DFT results

When a neutral N vacancy in TiN (P63/mmc) (48-atom cell) is calculated with LDA, the near-Fermi-level density of states (DOS, window half-width ≈ 0.4 eV) is 0.384 states/eV per atom.
When the (110) face of marshite (CuI) (10.6 Å thick film) is calculated with r²SCAN, the surface energy is 0.14 J/m².
We ran GGA-PBE on AlB2-type YB$_2$ (-1% biaxial strain in the (0001) plane) and found that its near-Fermi-level density of states (DOS, window half-width ≈ 0.4 eV) is 0.343 states/eV per atom.
We ran MACE-MPA-0 (machine-learned potential) on Sn$_2$Pb$_3$Ge$_5$ (No. 5) and found that its compression modulus is 35 GPa.